Calculations on YInSi (No. 63) with DFT (r2SCAN) yield an Im ε_inter at ħω = 0.5 eV of 85, an Im ε_inter at ħω = 0.75 eV of 57, an Im ε_inter at ħω = 1 eV of 34, an Im ε_inter at ħω = 1.25 eV of 29, an Im ε_inter at ħω = 1.5 eV of 21 and an Im ε_inter at ħω = 2 eV of 18.
Calculations on ScZr2Ru5Si2 (No. 127) with DFT (r2SCAN) yield an Im ε_inter at ħω = 0.5 eV of 41, an Im ε_inter at ħω = 0.75 eV of 15, an Im ε_inter at ħω = 1 eV of 17, an Im ε_inter at ħω = 1.25 eV of 22, an Im ε_inter at ħω = 1.5 eV of 27 and an Im ε_inter at ħω = 2 eV of 25.